First-principles data

MoMn2Al (No. 123)
functional: PBEsol+DMFT
highest long-lived on-site d-electron moment in the paramagnetic (PM) phase: 0.537 μB
largest instantaneous d-electron local moment: 2.005 μB
quasiparticle mass enhancement 1/Z: 1.598

Ca2Ir2Ni (Immm), (100) surface, 4.3 Å film
functional: PBEsol+DMFT
highest long-lived on-site d-electron moment in the paramagnetic (PM) phase: 0.504 μB
largest instantaneous d-electron local moment: 0.990 μB
quasiparticle mass enhancement 1/Z: 2.208

RuIr2Co2 (P-3m1), (10-10) surface, 6.9 Å film
functional: PBEsol+DMFT
highest long-lived on-site d-electron moment in the paramagnetic (PM) phase: 1.692 μB
largest instantaneous d-electron local moment: 1.910 μB
quasiparticle mass enhancement 1/Z: 3.158

Sr3ScCrO6 (No. 167), Ba_Sr, 16.7% Ba
functional: PBEsol+DMFT
remark: not the ground state
highest long-lived on-site d-electron moment in the paramagnetic (PM) phase: 2.884 μB
largest instantaneous d-electron local moment: 3.040 μB

CrSi4P4 (P1)
functional: PBEsol+DMFT
highest long-lived on-site d-electron moment in the paramagnetic (PM) phase: 2.052 μB
largest instantaneous d-electron local moment: 2.617 μB

MnCoGe (No. 194)
functional: PBEsol+DMFT
highest long-lived on-site d-electron moment in the paramagnetic (PM) phase: 2.750 μB
largest instantaneous d-electron local moment: 3.094 μB

Mn2Fe2Co3 (I4/mmm), (001) surface, 9.9 Å film
functional: PBEsol+DMFT
highest long-lived on-site d-electron moment in the paramagnetic (PM) phase: 3.902 μB
largest instantaneous d-electron local moment: 3.992 μB

Rb2NaRhBr6 (No. 164), neutral V_Br, 30-atom cell
functional: PBEsol+DMFT
highest long-lived on-site d-electron moment in the paramagnetic (PM) phase: 0.888 μB
largest instantaneous d-electron local moment: 1.253 μB